{"formula": "InGaZnO4 (amorphous, surface OH: 6.9 nm⁻²)", "case": "band of the O-H stretch of hydrogen-bonded OH bonded to Ga and In (one mode per cell) at the reacting site before the step O-AlCl2* + H2O → O-AlCl(OH)* + HCl (earlier: AlCl3 monomer binds at O-H and loses Cl as HCl), simulation cell of 1.2 nm²", "xc": "DFT (PBEsol)", "remark": "one small patch, and a learned potential made the glass", "mean length of the stretching bonds [Å]": 1.003}
{"formula": "HfO2 (amorphous, surface OH: 6.7 nm⁻²)", "case": "band of the antisymmetric Hf-O stretch of OH bonded to two Hf (the lower in wavenumber of 2 such; one mode per cell) at the reacting site before the step O-HfCl3* + H2O → O-HfCl2(OH)* + HCl (earlier: HfCl4 binds at O-H and loses Cl as HCl), simulation cell of 1.2 nm²", "xc": "DFT (PBEsol)", "remark": "one small patch, and a learned potential made the glass", "mean length of the stretching bonds [Å]": 2.115}
{"formula": "hydroxylated α-cristobalite SiO2(101) (single silanols, 4.9 OH/nm²)", "case": "band of the O-H stretch of weakly hydrogen-bonded OH bonded to Si (the 2nd highest in wavenumber of 3 such; 2 modes per cell) at the reacting site after the step O-H* + HfCp2Cl2 → O-Hf(C5H5)2Cl* + HCl, simulation cell of 1.6 nm²", "xc": "DFT (PBEsol)", "remark": "the product may have lower forms", "mean length of the stretching bonds [Å]": 0.980}
{"formula": "Si(001)-2×1 surface without adsorbates", "case": "band of the C-H stretch of CH bonded to three Si (one mode per cell) at the reacting site after the step AsH3(g) → AsH2* + H* (at the two atoms of one dimer (bare Si and bare C)), simulation cell of 2.4 nm²", "xc": "rev-vdW-DF2", "remark": "the product may have lower forms", "mean length of the stretching bonds [Å]": 1.108}
{"formula": "pristine Ru(0001)", "case": "band of the C-H stretch of CH3 bonded to N (the 5th highest in wavenumber of 7 such; 2 modes per cell) at the reacting site after the step Ta(NMe2)5 → Ta(NMe2)4* + NMe2*, simulation cell of 1.0 nm²", "xc": "rev-vdW-DF2", "remark": "the product may have lower forms", "mean length of the stretching bonds [Å]": 1.113}
{"formula": "β-Si3N4(0001) surface terminated with 6.0 NH2 and 6.0 NH per nm²", "case": "band of the symmetric C-H stretch of CH3 bonded to O (2 modes per cell) at the reacting site after the step N-H* + SiPh(OMe)3 → N-SiPh(OMe)2* + MeOH, simulation cell of 1.5 nm²", "xc": "rev-vdW-DF2", "remark": "the product may have lower forms", "mean length of the stretching bonds [Å]": 1.104}
{"formula": "hydroxylated α-Al2O3(0001) (15.3 bridging OH/nm²)", "case": "band of the antisymmetric C-H stretch of CH2 bonded to C and Ru (2 modes per cell) at the reacting site after the step Ru(dmbd)(CO)3 → Ru(dmbd)(CO)2* + CO (dmbd = 2,3-dimethylbutadiene), simulation cell of 1.4 nm²", "xc": "rev-vdW-DF2", "remark": "the product may have lower forms", "mean length of the stretching bonds [Å]": 1.097}